[PET-OMAD-S (machine-learned potential)] tetragonal NaZnAs (space group No. 129), in the unit cell of NaZnSb: minimum optical phonon frequency ω_min at the Γ point (imaginary modes negative) = 63.01 cm-1
[PBEsol] InGa3As3Sb (space group Amm2), +3% shear strain between [010] and [100]: minimum optical phonon frequency ω_min at the Γ point (imaginary modes negative) = 43.51 cm-1
[rigid-ion Morse (force field)] spinel zinc chromite, ε_biax = +2.4% in the (001) plane (remark: not the ground state): minimum optical phonon frequency ω_min at the Γ point (imaginary modes negative) = 144.9 cm-1
[PBE] monoclinic NiTi (space group No. 11): minimum optical phonon frequency ω_min at the Γ point (imaginary modes negative) = 150.0 cm-1
[MACE-MPA-0 (machine-learned potential)] cubic ordered InSb0.25As0.75 (space group No. 215), ε_biax = +3% in the (001) plane: minimum optical phonon frequency ω_min at the Γ point (imaginary modes negative) = 49.05 cm-1
[MACE-MPA-0 (machine-learned potential)] orthorhombic CoRhAl2 (space group No. 44): minimum optical phonon frequency ω_min at the Γ point (imaginary modes negative) = 134.3 cm-1
[PET-OMat-S+D3(BJ) (machine-learned potential)] Na5LiS6 (space group Amm2): minimum optical phonon frequency ω_min at the Γ point (imaginary modes negative) = -46.03 cm-1
[PBE] rhombohedral Mg2PCl (space group No. 160), ε_biax = -2.4% in the (0001) plane: minimum optical phonon frequency ω_min at the Γ point (imaginary modes negative) = 60.06 cm-1
[PBE] trigonal Al2NP (space group No. 156), 15 GPa: minimum optical phonon frequency ω_min at the Γ point (imaginary modes negative) = 139.1 cm-1
[PBEsol] trigonal Al6PAs2Sb3 (space group No. 156): minimum optical phonon frequency ω_min at the Γ point (imaginary modes negative) = 35.13 cm-1
[PBEsol] cubic Li3Pb (space group No. 225): minimum optical phonon frequency ω_min at the Γ point (imaginary modes negative) = 199.3 cm-1
[MACE-MPA-0 (machine-learned potential)] Ta2NbMoC4 (space group C2/m): minimum optical phonon frequency ω_min at the Γ point (imaginary modes negative) = -38.85 cm-1